{"formula": "AlN(0001) with 75% F coverage relative to the top-layer Al sites", "case": "surface Al atom (bonded to 3 N; 2.1 Å below the adsorbate-free surface's top heavy atom) beside reacted InMe3 (split into C2H6In (on Al and F) and CH3 (on Al)), adsorbed at an areal density of 1.00/nm²", "xc": "r2SCAN on r2SCAN+rVV10 geometries", "remark": "the slab has an unscreened polarization field; other products may be lower", "Bader charge of Al (ground state) [e]": 2.37, "Bader charge of Al (with the core hole, counting its charge) [e]": 2.58}
{"formula": "alpha-Al2O3", "sg": "R-3c", "case": "Ca on Al's site next to La on Al's site, charge -1, atom: Al with 6 O at 1.78 to 2.04 Å, 3.0 Å from the defect", "xc": "r2SCAN", "Bader charge of Al (ground state) [e]": 2.51, "change in the Bader charge of Al (from the perfect crystal) [e]": 0.00}